Crystal	Space group	Functional	Remark	Heat of formation [eV/atom]
MnTiSb	P4/nmm	MS-PBEl	doubtful: it includes the strain energy of another functional's geometry	-0.3
Ca2YZn3	P4/mmm	LDA	doubtful: it includes the strain energy of another functional's geometry	-0.3
Ni3Zr2HfMg3	Amm2	AM05	doubtful: it includes the strain energy of another functional's geometry	-0.2
vanadium diselenide (VSe2)	P63/mmc	r2SCAN	doubtful: it includes the strain energy of another functional's geometry	-0.8
PdBaP	I41md	r²SCAN+SOC	doubtful: it includes the strain energy of another functional's geometry	-1.0
Pd3CoZr2Ge3	Amm2	PET-OMat-S (machine-learned potential)	-	-0.6
Hf3Se4Te2	C2/m	optB88-vdW	doubtful: it includes the strain energy of another functional's geometry	-1.3
magnesium orthogermanate (Mg2GeO4)	P-3m1	SevenNet-0+D3(BJ) (machine-learned potential)	-	-2.4
ZnPt2ScSr	I-4m2	PBEsol	-	-0.8
Zn4Ag3PdSr2	P-4m2	AM05	-	-0.2
Cu2SiSeTe2	Cmc21	LDA	doubtful: it includes the strain energy of another functional's geometry	0.0
Ti4Hf3N7	I4mm	r2SCAN	-	-1.9